crystal & space group & case & functional & remark & result & measured \\
\hline
Pb$_{2}$Al & I4/mmm, no. 139 & - & PET-OMat-S (machine-learned potential) & - & lowest optical phonon at the zone centre (negative if imaginary) 38.43 cm⁻¹ & - \\
YAl2 & Fd-3m & on the lattice of LuAl2 & GGA-PBEsol & - & lowest optical phonon at the zone centre (negative if imaginary) 171.1 cm⁻¹ & - \\
Li$_{3}$Sb & Fm$\bar{3}$m, no. 225 & - & optB88-vdW & - & lowest optical phonon at the zone centre (negative if imaginary) 163.2 cm⁻¹ & - \\
ordered Si$_{0.5}$Ge$_{0.5}$ & P3m1, no. 156 & pressurized to 3 GPa & GFN1-xTB (tight binding) & - & lowest optical phonon at the zone centre (negative if imaginary) 43.37 cm⁻¹ & - \\
Hf$_{2}$ZrS$_{2}$Se$_{4}$ & - & sheet & GGA-PBEsol & - & lowest optical phonon at the zone centre (negative if imaginary) 50.50 cm⁻¹ & - \\
ordered In$_{0.25}$Al$_{0.75}$Sb & Amm2, no. 38 & with the lattice vectors of GaAl$_{3}$Sb$_{4}$ & PET-MAD-S 1.6 (machine-learned potential) & - & lowest optical phonon at the zone centre (negative if imaginary) 27.19 cm⁻¹ & - \\
HgZnSSe & P3m1, no. 156 & - & RPBE & - & lowest optical phonon at the zone centre (negative if imaginary) 35.99 cm⁻¹ & - \\
SbBP$_{2}$ & P3m1, no. 156 & - & r²SCAN & - & lowest optical phonon at the zone centre (negative if imaginary) 84.86 cm⁻¹ & - \\
Nb$_{2}$S$_{5}$ & C2, no. 5 & - & GGA-PBE & - & lowest optical phonon at the zone centre (negative if imaginary) 18.99 cm⁻¹ & - \\
In3GaN2As2 & Pmm2 & - & PET-MAD-S 1.6 (machine-learned potential) & - & lowest optical phonon at the zone centre (negative if imaginary) 49.40 cm⁻¹ & - \\
InSrN & P42/mmc & - & PET-MAD-S 1.6 (machine-learned potential) & - & lowest optical phonon at the zone centre (negative if imaginary) -206.6 cm⁻¹ & - \\
ordered CuS$_{0.5}$Se$_{0.5}$ & P$\bar{6}$m2, no. 187 & - & MACE-MPA-0 (machine-learned potential) & doubtful: it relaxed to a cell whose proportions differ from the given one's by over 8% & lowest optical phonon at the zone centre (negative if imaginary) 74.72 cm⁻¹ & - \\
LaN & P6$_{3}$mc, no. 186 & with the lattice vectors of AcN & GGA-PBEsol & - & lowest optical phonon at the zone centre (negative if imaginary) 91.03 cm⁻¹ & - \\
cubic CaF$_{2}$ & - & - & AM05 & - & lowest optical phonon at the zone centre (negative if imaginary) 237.6 cm⁻¹; mean electronic relative permittivity 2.297; long-wavelength refractive index (mean over directions) 1.516; birefringence (extraordinary less ordinary index) 0.000 & electronic permittivity 2.04, refractive index 1.43 (fluorite, at 1000 nm); CaF2 (Fm-3m): size of the birefringence 0.0025 (evaporated film, from columnar microstructure, optic axis normal to film) \\
CoCu & Pmm2, no. 25 & - & PET-OMat-S (machine-learned potential) & - & lowest optical phonon at the zone centre (negative if imaginary) 82.19 cm⁻¹ & - \\
Co$_{5}$Pd$_{3}$ & C2/m, no. 12 & - & PET-OMat-S (machine-learned potential) & - & lowest optical phonon at the zone centre (negative if imaginary) 95.35 cm⁻¹ & - \\